Computed values

Q: What does HSE06 give for TaRh [Pm-3m] (on the lattice of ScRh)?
A: The D(E) averaged from about 0.2 eV below to about 0.2 eV above E_F is 1.048 states/eV per atom and the mean magnitude of the group velocity on the Fermi surface is 5.473 10⁵ m/s.

Task: estimate the PBEsol+SOC result for CrRhAu [P4/nmm] (remark: not the ground state; doubtful).
Answer: D(E) averaged from about 0.2 eV below to about 0.2 eV above E_F 1.055 states/eV per atom